First-principles data

Formula & Space group & Method & Result \\
\hline
MgCd$_{3}$SeTe$_{3}$ & P3m1 & PET-OMAD-S+D3(BJ) (machine-learned potential) & elastic constant C44 9.55 GPa; Poisson's ratio (Hill average) 0.384; longitudinal speed of sound in a polycrystal 3.322 km/s; transverse speed of sound in a polycrystal 1.442 km/s; elastic Debye temperature 153.9 K \\
CoNiCu & P4mm & EAM (force field) & elastic constant C44 103.8 GPa; Poisson's ratio (Hill average) 0.305; longitudinal speed of sound in a polycrystal 5.316 km/s; transverse speed of sound in a polycrystal 2.813 km/s; elastic Debye temperature 417.7 K \\
Sc2P & P4/nmm & PET-MAD-S 1.6 (machine-learned potential) & elastic constant C44 71.02 GPa; Poisson's ratio (Hill average) 0.222; longitudinal speed of sound in a polycrystal 7.170 km/s; transverse speed of sound in a polycrystal 4.286 km/s; elastic Debye temperature 535.7 K \\
CuAuCdGeTe4 & I-4 & DFT (PBEsol) & elastic constant C44 24.97 GPa; Poisson's ratio (Hill average) 0.347; longitudinal speed of sound in a polycrystal 3.373 km/s; transverse speed of sound in a polycrystal 1.633 km/s; elastic Debye temperature 177.2 K \\
MgGa$_{2}$ & R-3m & DFT (PBEsol) & elastic constant C44 26.47 GPa; Drude plasma energy (mean over directions) 7.468 eV; Drude plasma energy (in the basal plane) 7.969 eV; Drude plasma energy (along c) 6.347 eV; resistivity times mean free path, ρλ (mean over directions) 8.921 10⁻¹⁶ Ω m²; resistivity times mean free path, ρλ (in the basal plane) 7.886 10⁻¹⁶ Ω m² \\
RuRhP & F-43m & DFT (PBEsol) & elastic constant C44 42.73 GPa; Poisson's ratio (Hill average) 0.364; longitudinal speed of sound in a polycrystal 6.240 km/s; transverse speed of sound in a polycrystal 2.888 km/s; elastic Debye temperature 404.1 K \\
VWSe$_{3}$Te & P3m1 & HSE06+D3(BJ) & elastic constant C44 27.81 GPa; largest spin moment on one atom 1.143 μB; Poisson's ratio (Hill average) 0.216 \\
CuGa$_{3}$Sb$_{2}$Te$_{2}$ & P-4m2 & PET-OMAD-S (machine-learned potential) & elastic constant C44 33.12 GPa; Poisson's ratio (Hill average) 0.292; longitudinal speed of sound in a polycrystal 3.810 km/s; transverse speed of sound in a polycrystal 2.063 km/s; elastic Debye temperature 226.5 K \\